Relaxed structures from a DFT study of the aqueous equilibrium [Sc(C6H4O2)(H2O)4]⁺ ⇌ [Sc(C6H4O2)(OH)(H2O)3] + H⁺; ligand, in any protonation state: catecholate

They can include metastable forms and fragments. Learned potentials proposed many of the starting structures.

A dissolved species (6 C, 14 H, 7 O and 1 Sc atoms, charge +1, singlet), relaxed in B3LYP-D4 in a continuum of water:
28
pbc="F F F"
Sc -0.508 0.473 -0.99
O -0.196 0.885 1.002
C 0.5 -0.025 1.701
C 0.838 0.087 3.053
C 1.57 -0.941 3.676
C 1.96 -2.07 2.95
C 1.625 -2.19 1.589
C 0.898 -1.174 0.962
O 0.525 -1.175 -0.327
H 0.527 0.974 3.613
H 1.832 -0.851 4.734
H 2.528 -2.867 3.439
H 1.926 -3.07 1.012
O -2.439 -0.593 -0.817
O -1.153 1.554 -2.918
O 1.352 1.551 -1.472
O -1.839 2.228 -0.45
O -0.162 -0.904 -2.783
H -3.261 -0.16 -1.098
H -2.492 -1.509 -1.133
H -1.27 2.517 -2.904
H -0.684 1.361 -3.746
H 1.993 1.725 -0.764
H 1.355 2.333 -2.048
H -1.997 2.272 0.507
H -2.689 2.409 -0.882
H -0.856 -1.063 -3.443
H 0.116 -1.777 -2.462

A dissolved species (6 C, 14 H, 7 O and 1 Sc atoms, charge +1, singlet), relaxed in B3LYP-D4 in a continuum of water:
28
pbc="F F F"
Sc 0.905 0.24 -1.604
O -0.625 -0.436 -0.582
C -1.304 -0.71 0.53
C -2.612 -1.225 0.474
C -3.332 -1.52 1.635
C -2.755 -1.306 2.891
C -1.455 -0.794 2.973
C -0.74 -0.5 1.814
O 0.545 0.009 1.868
H -3.053 -1.389 -0.513
H -4.346 -1.919 1.556
H -3.308 -1.534 3.806
H -0.982 -0.618 3.943
O 2.163 -0.898 -0.179
O 0.987 1.93 -0.096
O 0.999 -0.963 -3.135
O 2.819 1.203 -2.25
O -0.213 1.759 -2.754
H 0.837 0.098 2.79
H 3.114 -0.715 -0.132
H 1.795 -0.724 0.716
H 1.759 2.512 -0.027
H 0.874 1.508 0.783
H 1.524 -0.887 -3.943
H 3.443 0.684 -2.783
H 3.359 1.713 -1.626
H -0.276 2.674 -2.436
H -0.12 1.809 -3.719

A dissolved species (6 C, 12 H, 6 O and 1 Sc atoms, charge +1, singlet), relaxed in B3LYP-D4 in a continuum of water:
25
pbc="F F F"
Sc -1.211 -0.316 -0.673
O -0.566 0.95 0.74
C 0.741 0.845 1.057
C 1.395 1.62 2.018
C 2.766 1.418 2.259
C 3.473 0.448 1.544
C 2.824 -0.336 0.574
C 1.463 -0.144 0.326
O 0.738 -0.834 -0.576
H 0.831 2.376 2.571
H 3.275 2.025 3.012
H 4.539 0.295 1.736
H 3.369 -1.098 0.01
O -1.035 1.159 -2.287
O -3.341 0.276 -0.786
O -1.456 -1.919 -2.181
O -1.981 -1.757 0.793
H -1.342 0.958 -3.186
H -0.211 1.665 -2.385
H -3.64 1.104 -1.196
H -3.989 0.053 -0.099
H -2.212 -1.971 -2.787
H -0.7 -2.313 -2.645
H -2.207 -2.66 0.512
H -1.524 -1.844 1.646

A dissolved species (6 C, 12 H, 6 O and 1 Sc atoms, charge +1, singlet), relaxed in B3LYP-D4 in a continuum of water:
25
pbc="F F F"
Sc -1.676 0.387 0.579
O -0.802 0.276 -1.232
C 0.485 -0.04 -1.407
C 1.112 -0.145 -2.657
C 2.469 -0.487 -2.737
C 3.216 -0.728 -1.58
C 2.607 -0.627 -0.319
C 1.264 -0.287 -0.255
O 0.54 -0.154 0.918
H 0.524 0.044 -3.559
H 2.944 -0.566 -3.718
H 4.273 -0.995 -1.649
H 3.167 -0.81 0.602
O -3.502 0.834 0.156
O -1.035 2.46 0.937
O -1.77 0.294 2.793
O -2.015 -1.78 0.722
H 1.061 -0.332 1.718
H -3.974 1.015 -0.667
H -0.156 2.638 1.309
H -1.641 3.098 1.349
H -1.311 0.96 3.331
H -1.648 -0.555 3.249
H -2.836 -2.139 1.094
H -1.298 -2.361 1.024

A dissolved species with 12 outer waters (6 C, 38 H, 19 O and 1 Sc atoms, charge +1, singlet), relaxed in B3LYP-D4 in a continuum of water:
64
pbc="F F F"
Sc 0.068 -0.235 0.012
O 0.503 0.101 2.059
C 1.213 -0.857 2.69
C 1.637 -0.783 4.019
C 2.375 -1.844 4.572
C 2.681 -2.967 3.798
C 2.255 -3.047 2.461
C 1.52 -1.995 1.906
O 1.059 -1.961 0.645
H 1.391 0.1 4.614
H 2.709 -1.786 5.611
H 3.256 -3.791 4.23
H 2.489 -3.921 1.847
O -1.876 -1.21 0.293
O -0.621 0.997 -1.835
O 1.914 0.716 -0.479
O -1.238 1.547 0.675
O 0.16 -1.579 -1.864
H -2.555 -0.77 -0.273
H -1.917 -2.174 0.048
H -0.449 1.973 -1.815
H -0.214 0.706 -2.68
H 2.648 0.878 0.174
H 2.111 1.247 -1.299
H -1.581 1.449 1.603
H -2.014 1.71 0.116
H -0.724 -1.728 -2.291
H 0.488 -2.486 -1.68
O 1.724 2.463 2.686
H 1.209 1.638 2.503
H 1.321 3.117 2.079
O 0.967 0.037 -3.95
H 0.67 -0.246 -4.828
H 0.905 -0.753 -3.371
O 0.132 3.619 -1.937
H -0.396 4.284 -2.403
H 0.182 3.909 -0.993
O -3.25 0.085 -1.679
H -4.022 0.691 -1.775
H -2.438 0.607 -1.853
O 0.207 3.914 0.768
H -0.374 3.117 0.795
H -0.322 4.631 1.152
O 3.773 1.257 1.371
H 4.445 1.878 1.05
H 3.144 1.804 1.91
O -1.65 1.092 3.28
H -2.291 0.39 3.471
H -0.813 0.622 3.028
O -2.048 -3.761 -0.626
H -2.231 -3.396 -1.517
H -1.111 -4.052 -0.678
O -2.299 -2.128 -2.901
H -2.443 -2.206 -3.855
H -2.816 -1.34 -2.6
O 2.346 2.129 -2.719
H 1.945 1.462 -3.314
H 1.626 2.779 -2.561
O -5.469 1.685 -1.93
H -5.482 2.216 -2.742
H -5.566 2.334 -1.214
O 0.713 -4.081 -0.802
H 0.97 -3.387 -0.124
H 1.454 -4.699 -0.876

A dissolved species with 12 outer waters (6 C, 36 H, 18 O and 1 Sc atoms, charge +1, singlet), relaxed in B3LYP-D4 in a continuum of water:
61
pbc="F F F"
Sc -0.036 -0.069 -0.144
O 0.364 1.471 1.187
C 1.626 1.491 1.676
C 2.083 2.406 2.627
C 3.414 2.341 3.072
C 4.28 1.368 2.567
C 3.828 0.445 1.608
C 2.506 0.503 1.162
O 1.981 -0.334 0.237
H 1.396 3.163 3.014
H 3.769 3.058 3.816
H 5.315 1.32 2.915
H 4.495 -0.32 1.203
O 0.466 1.139 -1.875
O -2.053 0.591 -0.356
O -0.221 -1.765 -1.49
O -0.736 -1.455 1.373
H -0.214 1.227 -2.604
H 1.329 0.891 -2.274
H -2.376 1.452 -0.736
H -2.786 0.1 0.079
H -0.943 -1.651 -2.166
H 0.579 -2.098 -1.974
H -0.33 -2.373 1.346
H -0.706 -1.153 2.329
O 0.441 -3.823 1.298
H -0.022 -4.45 0.722
H 1.283 -3.594 0.818
O -0.462 3.835 0.067
H 0.276 4.157 -0.473
H -0.132 2.995 0.475
O -1.545 1.38 -3.587
H -2.049 1.955 -2.975
H -1.92 0.477 -3.475
O -0.72 -0.563 3.873
H -1.369 -1.013 4.434
H -1.091 0.342 3.71
O 2.943 -0.008 -2.281
H 2.792 -0.129 -1.309
H 3.821 0.389 -2.377
O 2.071 -2.558 -2.678
H 2.512 -1.678 -2.746
H 2.09 -2.949 -3.564
O -4.386 -1.94 -1.656
H -4.114 -1.765 -0.725
H -5.159 -1.374 -1.802
O -3.478 -1.353 0.886
H -4.013 -1.31 1.692
H -2.562 -1.577 1.17
O 2.692 -2.955 0.07
H 2.509 -1.99 0.195
H 2.582 -3.073 -0.894
O -2.257 -1.286 -3.189
H -2.307 -1.823 -3.994
H -3.074 -1.51 -2.666
O -2.524 2.956 -1.449
H -1.794 3.39 -0.93
H -3.329 3.464 -1.269
O -1.509 1.92 3.069
H -2.376 1.884 2.637
H -0.852 1.828 2.329

A dissolved species with 12 outer waters (6 C, 40 H, 20 O and 1 Sc atoms, charge +1, singlet), relaxed in B3LYP-D4 in a continuum of water:
67
pbc="F F F"
Sc -0.391 -0.209 0
O 0.504 -0.006 1.948
C 0.893 -1.153 2.537
C 1.606 -1.221 3.739
C 1.966 -2.473 4.266
C 1.615 -3.648 3.596
C 0.895 -3.587 2.391
C 0.533 -2.345 1.862
O -0.171 -2.186 0.721
H 1.874 -0.296 4.255
H 2.524 -2.522 5.204
H 1.898 -4.621 4.007
H 0.612 -4.498 1.857
O -2.026 -1.429 -1.026
O -0.714 0.529 -2.089
O 1.613 -0.545 -0.781
O -2.226 0.619 0.936
O 1.314 -3.217 -1.379
H -2.732 -0.91 -1.476
H -2.455 -2.128 -0.485
H -1.633 0.566 -2.432
H -0.222 1.292 -2.493
H 1.743 -1.441 -1.169
H 2.098 0.136 -1.323
H -2.005 1.072 1.793
H -2.942 -0.043 1.164
H 0.677 -3.14 -2.124
H 0.751 -3.032 -0.591
O 0.249 1.894 0.083
H 0.845 2.231 0.782
H -0.175 2.664 -0.369
O 3.994 2.6 0.188
H 3.345 2.44 0.915
H 4.065 3.564 0.123
O -1.255 1.523 3.281
H -0.945 2.441 3.284
H -0.493 0.993 2.929
O -3.444 0.399 -2.438
H -3.631 1.225 -1.932
H -4.036 0.387 -3.204
O -2.563 -3.313 0.879
H -2.613 -4.261 0.692
H -1.598 -3.063 0.894
O -4.08 -1.159 1.671
H -3.668 -2.023 1.444
H -4.89 -1.118 1.14
O 2.867 1.458 -2.022
H 3.58 1.239 -2.667
H 3.309 1.91 -1.259
O -3.341 2.516 -0.728
H -2.991 1.886 -0.051
H -4.104 2.95 -0.317
O 2.101 2.088 2.11
H 1.979 2.566 2.944
H 1.581 1.238 2.191
O 0.64 2.604 -3.137
H 0.225 3.249 -2.531
H 1.492 2.334 -2.717
O -1.02 3.9 -1.221
H -1.015 4.768 -0.791
H -1.927 3.531 -1.08
O 4.847 0.843 -3.853
H 4.592 1.085 -4.757
H 5.02 -0.111 -3.898
O -0.775 -2.74 -3.191
H -0.522 -2.048 -3.821
H -1.24 -2.258 -2.472

A dissolved species (6 C, 11 H, 6 O and 1 Sc atoms, singlet), relaxed in B3LYP-D4 in a continuum of water:
24
pbc="F F F"
Sc -1.164 -0.821 0.689
O 0.54 0.225 1.147
C 0.997 1.016 0.16
C 2.158 1.792 0.238
C 2.55 2.59 -0.852
C 1.781 2.612 -2.019
C 0.611 1.836 -2.111
C 0.211 1.038 -1.034
O -0.888 0.265 -1.026
H 2.752 1.769 1.157
H 3.459 3.193 -0.781
H 2.086 3.232 -2.866
H 0.003 1.846 -3.02
O -2.834 -2.024 -0.209
O -0.828 -2.209 2.424
O 0.003 -2.511 -0.324
O -2.564 0.132 1.712
H 0.333 -3.268 0.186
H -2.469 1.05 2
H 0.003 -2.7 2.525
H -2.699 -2.897 -0.61
H -1.066 -1.898 3.312
H -3.719 -2.037 0.19
H 0.743 -2.231 -0.886

A dissolved species (6 C, 13 H, 7 O and 1 Sc atoms, singlet), relaxed in B3LYP-D4 in a continuum of water:
27
pbc="F F F"
Sc 0.351 -1.154 -0.669
O 0.72 -0.198 1.162
C -0.155 0.744 1.534
C -0.1 1.458 2.737
C -1.074 2.433 3.023
C -2.1 2.692 2.11
C -2.166 1.98 0.898
C -1.203 1.008 0.603
O -1.173 0.277 -0.519
H 0.707 1.249 3.445
H -1.024 2.986 3.965
H -2.856 3.45 2.334
H -2.965 2.175 0.177
O 1.338 -2.594 -2.214
O -0.963 -1.19 -2.605
O 1.618 0.391 -1.798
O -0.58 -2.76 0.05
O 2.426 -1.818 0.153
H 2.49 -1.222 0.92
H -1.122 -2.675 0.846
H 2.24 -2.932 -2.112
H -1.545 -0.436 -2.402
H 1.176 1.218 -2.047
H 2.11 0.109 -2.585
H -0.565 -0.99 -3.467
H 1.186 -2.539 -3.17
H 3.228 -1.66 -0.37

A dissolved species (6 C, 13 H, 7 O and 1 Sc atoms, singlet), relaxed in B3LYP-D4 in a continuum of water:
27
pbc="F F F"
Sc -0.572 0.112 -2.025
O 1.463 0.42 0.911
C 0.476 -0.038 1.767
C 0.706 -0.164 3.136
C -0.306 -0.628 3.985
C -1.551 -0.965 3.445
C -1.778 -0.839 2.071
C -0.778 -0.376 1.192
O -1.004 -0.262 -0.108
H 1.689 0.107 3.532
H -0.116 -0.724 5.056
H -2.352 -1.329 4.093
H -2.749 -1.101 1.642
O -1.15 -1.527 -2.999
O -2.118 1.247 -2.571
O 1.43 -0.925 -1.494
O 0.512 1.956 -1.179
O 0.634 0.726 -3.86
H -2.358 2.055 -2.099
H 0.981 1.643 -0.375
H -0.688 -2.373 -2.92
H 1.443 1.249 -3.743
H 2.186 -0.78 -2.082
H 2.273 0.626 1.404
H 1.689 -0.562 -0.619
H 0.878 0 -4.457
H 1.161 2.452 -1.7

A dissolved species (6 C, 11 H, 6 O and 1 Sc atoms, singlet), relaxed in B3LYP-D4 in a continuum of water:
24
pbc="F F F"
Sc -1.124 1.207 -1.05
O -0.839 -0.83 -1.001
C 0.115 -1.406 -0.271
C 0.332 -2.793 -0.21
C 1.357 -3.319 0.589
C 2.182 -2.476 1.339
C 1.985 -1.086 1.293
C 0.968 -0.579 0.498
O 0.675 0.767 0.372
H -0.314 -3.451 -0.797
H 1.508 -4.401 0.623
H 2.979 -2.889 1.962
H 2.615 -0.403 1.869
O -2.226 1.027 0.958
O 0.022 1.727 -2.581
O -0.853 3.288 -0.245
O -2.921 1.352 -1.865
H 0.96 1.502 -2.644
H -3.048 1.564 -2.799
H -2.954 1.637 1.16
H -0.088 3.796 -0.56
H -1.692 0.977 1.766
H -0.907 3.449 0.711
H 1.269 1.338 0.884

A dissolved species with 12 outer waters (6 C, 35 H, 18 O and 1 Sc atoms, singlet), relaxed in B3LYP-D4 in a continuum of water:
60
pbc="F F F"
Sc -0.36 -0.04 -0.211
O 1.284 1.2 0.181
C 1.544 2.113 -0.781
C 2.593 3.033 -0.722
C 2.783 3.945 -1.775
C 1.925 3.934 -2.877
C 0.865 3.014 -2.942
C 0.666 2.102 -1.9
O -0.318 1.182 -1.876
H 3.257 3.03 0.146
H 3.606 4.663 -1.726
H 2.074 4.644 -3.696
H 0.186 2.999 -3.799
O -2.135 -1.116 -0.881
O 0.38 -1.278 1.498
O 0.796 -1.59 -1.279
O -1.627 0.938 1.052
H 0.418 -2.499 -1.36
H -1.172 1.587 1.612
H 1.293 -1.593 1.398
H -2.103 -1.616 -1.748
H 0.326 -0.857 2.4
H -3.063 -0.755 -0.794
H 1.732 -1.72 -0.96
O 3.44 0.08 1.41
H 2.647 0.537 1.031
H 3.173 -0.23 2.304
O 0.068 -0.047 3.866
H 0.211 0.862 3.503
H -0.898 -0.224 3.787
O -1.637 -3.251 0.947
H -0.885 -2.754 1.326
H -2.051 -2.575 0.372
O -1.888 -2.445 -3.171
H -1.291 -3.122 -2.793
H -1.305 -1.765 -3.592
O -0.38 -4.057 -1.397
H 0.173 -4.851 -1.357
H -0.819 -3.977 -0.516
O 0.61 2.3 2.566
H 1.274 2.917 2.907
H 0.972 1.952 1.71
O -4.618 -0.159 -0.712
H -4.425 0.764 -0.399
H -5.11 -0.577 0.011
O -2.549 -0.615 3.029
H -2.485 -1.532 2.717
H -2.271 -0.065 2.242
O -3.704 2.253 0.076
H -4.158 2.67 0.823
H -2.9 1.799 0.473
O 3.3 -1.934 -0.376
H 3.418 -1.242 0.332
H 3.394 -2.785 0.08
O 2.758 -0.847 3.976
H 1.794 -0.693 4.062
H 2.861 -1.809 4.029
O -0.406 -0.332 -4.111
H -0.863 0.171 -4.801
H -0.398 0.264 -3.314

A dissolved species with 12 outer waters (6 C, 37 H, 19 O and 1 Sc atoms, singlet), relaxed in B3LYP-D4 in a continuum of water:
63
pbc="F F F"
Sc 0.491 0.389 0.236
O 0.561 1.337 2.117
C -0.546 1.969 2.527
C -0.729 2.504 3.808
C -1.933 3.156 4.129
C -2.948 3.274 3.176
C -2.774 2.738 1.887
C -1.582 2.084 1.562
O -1.315 1.541 0.359
H 0.073 2.411 4.545
H -2.07 3.571 5.131
H -3.882 3.783 3.428
H -3.561 2.823 1.133
O 1.626 -1.186 -1.071
O -0.65 -0.111 -1.706
O 1.362 2.061 -0.962
O -0.365 -1.273 1.116
O 2.642 0.256 0.936
H 2.727 0.164 1.909
H -1.071 -1.04 1.737
H 2.036 -1.943 -0.573
H -1.591 0.172 -1.709
H 0.664 2.663 -1.327
H 1.923 1.756 -1.711
H -0.291 0.168 -2.583
H 0.972 -1.595 -1.658
H 3.346 -0.316 0.544
O 2.728 0.626 -2.844
H 2.581 -0.143 -2.247
H 3.662 0.612 -3.099
O -2.145 2.217 -3.649
H -1.344 1.71 -3.887
H -2.61 1.658 -2.992
O 2.6 -3.325 0.261
H 2.231 -3.145 1.161
H 1.944 -3.928 -0.167
O -1.422 -2.79 -0.752
H -1.028 -2.253 0.007
H -1.249 -2.209 -1.513
O 0.537 -4.75 -0.878
H 0.655 -5 -1.807
H -0.189 -4.077 -0.883
O -3.981 -1.678 -0.443
H -3.132 -2.169 -0.553
H -4.629 -2.173 -0.966
O 4.598 -1.403 -0.061
H 5.327 -1.501 0.57
H 4.078 -2.231 0.016
O -0.863 3.507 -1.487
H -1.156 2.86 -0.799
H -1.305 3.187 -2.305
O -3.223 0.835 -1.379
H -2.673 1.171 -0.622
H -3.592 -0.026 -1.072
O 0.307 0.727 -4.139
H 1.251 0.736 -3.852
H 0.252 0.044 -4.825
O 2.212 -0.071 3.687
H 1.937 -0.99 3.479
H 1.503 0.49 3.275
O 1.397 -2.55 2.602
H 0.677 -2.093 2.062
H 0.947 -3.235 3.119
